| Compound | Space group | Case | Theory | Result |
|---|---|---|---|---|
| MnIr2 | Cmcm, #63 | - | r2SCAN meta-GGA | K_0 242 GPa |
| lanthanum tantalate | I41/a, #88 | - | evGW0 from r2SCAN | minimum direct band gap (evGW0) 7.79 eV |
| Zn2AuRe2SbO14 | P-31c | - | HSE06 hybrid DFT | calculated electronic band gap E_g with SOC included 3.33 eV |
| AgAuTeS3 | P21/m, #11 | - | HSE06 hybrid DFT | calculated electronic band gap 0.48 eV |
| praseodymium tetraboride | P4/mbm, #127 | - | r2SCAN meta-GGA | K_0 178 GPa |
| Ba2La8Al2O2N3 | P4/mmm, #123 | - | r2SCAN meta-GGA | cell volume per atom 25.1 Å^3/atom |
| VRu8Si7 | Pm-3m, #221 | - | r2SCAN meta-GGA | calculated density 8.79 g/cc; energy relative to competing phases 25 meV per atom; E_coh 6.11 eV per atom; DOS(E_F) 0.21 per eV per atom |
| Sc5As2S | Pnma, #62 | - | r2SCAN meta-GGA | calculated density 4.46 g/cc; energy relative to competing phases 8 meV per atom; E_coh 4.96 eV per atom; DOS(E_F) 0.62 per eV per atom |
| Rb5CoSe4 | Cmc21, #36 | (0 1 0)-oriented surface | r2SCAN+rVV10 | E_surf 0.32 J/m2 |
| Ni4ZnB4 | Immm, #71 | (1 1 2)-oriented surface | RPBE | RPBE ΔE_ads(*H) -0.43 eV; RPBE ΔE_ads(*S) -1.36 eV; hydrogen adsorption energy minus sulfur adsorption energy calculated with the RPBE functional 0.93 eV |
| Cd6(SH)S5Cl | Pmc21, #26 | - | HSE06+D3 | calculated smallest direct band-gap energy E_g,dir 2.36 eV; calculated electronic band gap E_g with SOC included 2.34 eV; calculated density 4.58 g/cc; energy relative to competing phases 33 meV per atom |
| Y5Ag2Sb2 | Cmce | (112) surface | r2SCAN+rVV10 | E_surf 1.13 J/m2 |
| TbNi2Ge2 | I4/mmm, #139 | - | r2SCAN meta-GGA | cell volume per atom 15.9 Å^3/atom |
| Nb4O9 | P4/m, #83 | - | r2SCAN meta-GGA | ΔH_f -2.71 eV per atom |
| VSb2I2 | P-3m1, #164 | ion: I, by: vacancy, directions: 1 | a search for hops corrected in HSE06 (with a learned potential, which alone relaxed some or all structures) | activation energy for iodine migration by the vacancy mechanism along the most favourable path, calculated with HSE06 1.23 eV |
| TiBrCl | R3m, #160 | - | r2SCAN+rVV10 | cell volume per atom 24.0 Å^3/atom |